## tetragonal ScIn2AlN4 (#111), Hg dopant on an Al site, 1-in-4 replacement
DFT-LDA results
remark: doubtful: it includes the strain energy of another functional's geometry
energy of substitution: 6.18 eV

## hexagonal Ti5Ge3 (#193), Hf dopant on a Ti site (8-fold site), 1-in-20 replacement
GGA-PBEsol results
energy of substitution: 0.57 eV